Computed values

crystal & space group & theory & mean density of states in a window of roughly ±0.2 eV centred on E_F [states/eV per atom] \\
\hline
TaPd6Al & P4/mmm & r²SCAN & 0.138 \\